Formula, Symmetry, Case, expt., Theory, Remark, Result
Al4Sb3As, P-43m, Co on Al's site, -, HSE, -, transition level ε(0/1-) measured from the VBM 0.14 eV; transition level ε(0/1-) measured down from the CBM 1.30 eV
HfCu2Te2Se, #12, Hf vacancy, -, r2SCAN with HSE06 band edges, further charges may be stable, transition level ε(0/2-) measured from the VBM 0.13 eV; transition level ε(0/2-) measured down from the CBM 0.76 eV; transition level ε(2-/3-) measured from the VBM 0.29 eV; transition level ε(2-/3-) measured down from the CBM 0.59 eV
TiGe2O6, #15, interstitial Ti, -, r2SCAN with HSE06 band edges, further charges may be stable, transition level ε(4+/3+) measured from the VBM 2.10 eV; transition level ε(4+/3+) measured down from the CBM 3.03 eV; transition level ε(3+/2+) measured from the VBM 3.73 eV; transition level ε(3+/2+) measured down from the CBM 1.40 eV
Al2CuAgTe4, #82, antisite Al on the Cu sublattice, -, DD-RSH-CAM, further charges may be stable, transition level ε(2+/0) measured from the VBM 1.34 eV; transition level ε(2+/0) measured down from the CBM 1.20 eV; transition level ε(0/3-) measured from the VBM 2.42 eV; transition level ε(0/3-) measured down from the CBM 0.13 eV
TlLiHPO3, #5, P vacancy, -, r2SCAN+rVV10 with HSE06 band edges, -, transition level ε(1+/0) measured from the VBM 0.87 eV; transition level ε(1+/0) measured down from the CBM 4.26 eV; transition level ε(0/1-) measured from the VBM 2.07 eV; transition level ε(0/1-) measured down from the CBM 3.07 eV; transition level ε(2-/3-) measured from the VBM 3.42 eV; transition level ε(2-/3-) measured down from the CBM 1.72 eV
ZnAsF5, #15, interstitial Zn, -, HSE, "further charges may be stable; From another starting structure this defect rearranged the whole cell, so a lower form exists, its energies are upper limits, and its levels may be wrong", transition level ε(2+/0) measured from the VBM 3.64 eV; transition level ε(2+/0) measured down from the CBM 2.89 eV
SnAl4Se7, #7, "Al vacancy, Wyckoff position 2a (0.5, 0.07, 0.0)", -, HSE, -, transition level ε(1-/3-) measured from the VBM 1.74 eV; transition level ε(1-/3-) measured down from the CBM 1.47 eV
BeK4P2, #166, interstitial K, -, r2SCAN+rVV10 with HSE06 band edges, -, transition level ε(1+/0) measured from the VBM 1.81 eV; transition level ε(1+/0) measured down from the CBM 0.08 eV
TiAl4O8, #12, interstitial Al, -, HSE, -, transition level ε(3+/2+) measured from the VBM 3.19 eV; transition level ε(3+/2+) measured down from the CBM 0.99 eV
cuspidine (Ca4Si2O7F2), -, "F vacancy, 4e (0.43, 0.51, 0.6)", -, HSE, further charges may be stable, transition level ε(1+/0) measured from the VBM 4.73 eV; transition level ε(1+/0) measured down from the CBM 1.72 eV; transition level ε(0/1-) measured from the VBM 5.90 eV; transition level ε(0/1-) measured down from the CBM 0.56 eV
Ga2Zn3CdAg2S8, #1, "Ag-site Sr, Wyckoff position 1a (0.49, 0.32, 0.52)", -, HSE, -, transition level ε(1+/0) measured from the VBM 2.63 eV; transition level ε(1+/0) measured down from the CBM 0.04 eV
zinc-blende cadmium monosulfide, -, Ta in an interstitial position, -, HSE, further charges may be stable, transition level ε(2+/1+) measured from the VBM 1.87 eV; transition level ε(2+/1+) measured down from the CBM 0.24 eV
PbFCl-type strontium chloride fluoride, -, H in an interstitial position, -, HSE, -, transition level ε(1+/1-) measured from the VBM 4.59 eV; transition level ε(1+/1-) measured down from the CBM 2.77 eV
V2O5, C2/m, interstitial H, -, HSE, -, transition level ε(1+/0) measured from the VBM 2.36 eV; transition level ε(1+/0) measured down from the CBM 0.78 eV
ZnV2O6 (zinc metavanadate), #60, Zn-site Nd, -, HSE, 4f levels left out, transition level ε(1+/0) measured from the VBM 2.40 eV; transition level ε(1+/0) measured down from the CBM 1.10 eV
CuScHfSe4, Imma, "N on Se's site, site 8h at 0 0.01 0.25", -, r2SCAN with HSE06 band edges, -, transition level ε(0/1-) measured from the VBM 0.01 eV; transition level ε(0/1-) measured down from the CBM 0.58 eV
chalcopyrite CdGeAs2, I-42d, interstitial Ge, -, HSE, further charges may be stable, transition level ε(2+/1+) measured from the VBM 0.51 eV; transition level ε(2+/1+) measured down from the CBM 0.01 eV; transition level ε(1+/0) measured from the VBM 0.52 eV; transition level ε(1+/0) measured down from the CBM 0.00 eV
wurtzite ZnTe, P63mc, Zn on Te's site, -, HSE, -, transition level ε(2+/1+) measured from the VBM 0.84 eV; transition level ε(2+/1+) measured down from the CBM 1.50 eV; transition level ε(1+/0) measured from the VBM 0.89 eV; transition level ε(1+/0) measured down from the CBM 1.45 eV; transition level ε(0/1-) measured from the VBM 1.39 eV; transition level ε(0/1-) measured down from the CBM 0.95 eV
Ga4SnSb2Se, I-42m, N on Se's site, -, r2SCAN+rVV10 with HSE06 band edges, -, transition level ε(0/1-) measured from the VBM 0.02 eV; transition level ε(0/1-) measured down from the CBM 0.65 eV
RbOH·H2O, #36, "O vacancy, Wyckoff position 4a (0, 0.47, 0.1)", -, r2SCAN with HSE06 band edges, further charges may be stable, transition level ε(2+/0) measured from the VBM 3.01 eV; transition level ε(2+/0) measured down from the CBM 3.13 eV
GeAs4Se7, #164, "As vacancy, Wyckoff position 2d (1/3, 2/3, 0.16)", -, r2SCAN+rVV10 with HSE06 band edges, -, transition level ε(0/1-) measured from the VBM 0.00 eV; transition level ε(0/1-) measured down from the CBM 0.73 eV; transition level ε(1-/2-) measured from the VBM 0.00 eV; transition level ε(1-/2-) measured down from the CBM 0.73 eV; transition level ε(2-/3-) measured from the VBM 0.01 eV; transition level ε(2-/3-) measured down from the CBM 0.73 eV
c-boron nitride, -, N-site O, "BN (hexagonal, P63/mmc): defect level below the conduction band = 0.56 eV (for O, donor, O on N site, temperature-dependent resistivity)", DD-RSH-CAM, further charges may be stable, transition level ε(1+/0) measured from the VBM 5.97 eV; transition level ε(1+/0) measured down from the CBM 0.59 eV; transition level ε(0/1-) measured from the VBM 6.40 eV; transition level ε(0/1-) measured down from the CBM 0.16 eV
GeAs2O4, #14, Ge-site Al, -, HSE, -, transition level ε(1+/0) measured from the VBM 2.37 eV; transition level ε(1+/0) measured down from the CBM 1.61 eV
GaIn2BiS6, #11, Bi-site Pb, -, r2SCAN+rVV10 with HSE06 band edges, further charges may be stable, transition level ε(3+/1+) measured from the VBM 0.50 eV; transition level ε(3+/1+) measured down from the CBM 2.22 eV; transition level ε(1+/1-) measured from the VBM 0.53 eV; transition level ε(1+/1-) measured down from the CBM 2.19 eV